Simulation summary

With HSE06, we obtain for the complex formed by the silicon vacancy and boron substituting for silicon in zinc-blende Si0.5Ge0.5 (ordered-alloy cell, N↑ − N↓ equivalent to 1 μB with defect charge -2 and 0 μB with defect charge -3) (remark: the spin is unsure; the same atoms are lower as another defect; the pair isn't bound at some charges; such values missed their lab check) a FWHM at 0 K of the luminescence from hole capture by a centre of charge -3 of 0.08 eV.

With HSE06, we obtain for Ru on Zn's site in wurtzite ZnO (P63mc) (net spin 1 μB at charge +3 and 0 μB at charge +2) (remark: such values missed their lab check) a full width at half maximum of the emission band at 0 K for electron capture at charge +3 of 0.45 eV.

Calculations on C on O's site in MgO (Fm-3m) (net spin 0 μB at charge +6 and 1 μB at charge +5) with DD-r²SCAN (remark: it has rearranged away from the named sites; one charge is never the lowest (negative U); an unsure charge correction; such values missed their lab check) yield a full width at half maximum of the emission band at 0 K for electron capture at charge +6 of 0.73 eV.

Calculations on Bi on Si's site next to interstitial C in diamond cubic Si (Fd-3m) (net spin 1 μB at charge 0 and 0 μB at charge -1) with HISS (remark: such values missed their lab check) yield a full width at half maximum of the emission band at 0 K for electron capture at charge 0 of 0.14 eV and a FWHM at 0 K of the luminescence from hole capture by a centre of charge -1 of 0.15 eV.

With r²SCAN, we obtain for the complex formed by the nitrogen vacancy and carbon substituting for nitrogen in beta-silicon nitride (first N site 3-coordinate by Si, mean 1.74 Å, second N site 3-coordinate by Si, mean 1.74 Å, spin-only moments 1 μB (charge -1) and 0 μB (charge -2), charge -1 in a higher-lying local minimum) (remark: the pair isn't bound at some charges; such values missed their lab check) a full width at half maximum of the emission band at 0 K for electron capture at charge -1 of 0.58 eV and a FWHM at 0 K of the luminescence from hole capture by a centre of charge -2 of 0.55 eV.

With HISS, we obtain for iridium substituting for indium in c-indium(III) oxide (In sublattice position coordinated by 6 O atoms, mean separation 2.18 Å, total spin magnetization 2 μB (charge state +2), 1 μB (charge state +1)) (remark: such values missed their lab check) a full width at half maximum of the emission band at 0 K for electron capture at charge +2 of 0.51 eV.

Calculations on W on Hf's site next to a vacancy of Hf in monoclinic HfO2 (P21/c) (net spin 2 μB at charge +2 and 1 μB at charge +1) with DD-r²SCAN (remark: the same atoms are lower as another defect; the pair isn't bound at some charges; such values missed their lab check) yield a full width at half maximum of the emission band at 0 K for electron capture at charge +2 of 0.59 eV.

Calculations on As on O's site in monoclinic ZrO2 (P21/c) (on the O site with 3 Zr neighbours at a mean 2.09 Å, net spin 1 μB at charge 0 and 0 μB at charge -1) with r²SCAN (remark: it has rearranged away from the named sites; one charge is never the lowest (negative U); such values missed their lab check) yield a full width at half maximum of the emission band at 0 K for electron capture at charge 0 of 0.48 eV.

Calculations on arsenic substituting for aluminum in wurtzite aluminum nitride (P6_3mc, #186) (M_tot = 0 μ_B at q = 0, M_tot = 1 μ_B at q = -1) with HISS (remark: one charge is never the lowest (negative U); such values missed their lab check) yield a FWHM at 0 K of the luminescence from hole capture by a centre of charge -1 of 0.57 eV.

Calculations on mercury substituting for germanium in rutile germania (P4_2/mnm, #136) (M_tot = 0 μ_B at q = +2, M_tot = 1 μ_B at q = +1) with HISS (remark: such values missed their lab check) yield a full width at half maximum of the emission band at 0 K for electron capture at charge +2 of 0.67 eV.

With HSE06, we obtain for the complex formed by magnesium substituting for silicon and boron substituting for carbon in 4H-silicon carbide (C k site and Si k site, total magnetization 2 μB at defect charge +1 and 1 μB at 0, relaxed to a metastable local minimum at charge 0) (remark: one charge is never the lowest (negative U); such values missed their lab check) a full width at half maximum of the emission band at 0 K for electron capture at charge +1 of 0.35 eV and a FWHM at 0 K of the luminescence from hole capture by a centre of charge 0 of 0.37 eV.

Calculations on an oxygen divacancy in ordered Hf0.5Zr0.5O2 (Pc, #7) (O site with Hf×2, Zr×1 at ⟨d⟩ = 2.11 Å plus O site with Hf×2, Zr×2 at ⟨d⟩ = 2.19 Å, spin moment 1 μB at q = +3, 0 μB at q = +2, metastable configuration for q = +3) with HSE06 (remark: one charge is never the lowest (negative U); the pair isn't bound at some charges; the host also self-traps holes; such values missed their lab check) yield a FWHM at 0 K of the luminescence from hole capture by a centre of charge +2 of 0.49 eV.